DFT results

According to r2SCAN+D3(BJ), Zn<sub>3</sub>S<sub>2</sub>Te (space group I-4m2) has an average electron effective mass of 0.17 m₀.
According to r2SCAN+D3(BJ), ordered In<sub>0.75</sub>Ga<sub>0.25</sub>Se (space group P3m1) (+0.5% uniaxial deformation along [0001]) has an average electron effective mass of 0.12 m₀.
According to PBEsol, ordered CdTe<sub>0.25</sub>Se<sub>0.5</sub>S<sub>0.25</sub> (space group P-42m) has an average electron effective mass of 0.05 m₀.
According to r2SCAN, ordered PbSe<sub>0.5</sub>Te<sub>0.5</sub> (space group Pm) (+3% (010) biaxial strain) has an average electron effective mass of 0.27 m₀.
According to PBE, α-sodium hydroxide (-1.5% uniaxial deformation along [100]) has an average electron effective mass of 0.50 m₀.
At the PBEsol+U level, Pb<sub>2</sub>SnTiO<sub>6</sub> (space group Fm-3m) (-2.25% (001) biaxial strain) shows an average electron effective mass of 0.26 m₀.
At the PBE level, GeSi<sub>2</sub>N<sub>4</sub> (space group Pm) (-0.8% (100) biaxial strain) shows an average electron effective mass of 0.40 m₀.
According to LDA, arsenic pentoxide (space group Fdd2) (-2.4% (100) biaxial strain) has an average electron effective mass of 0.64 m₀.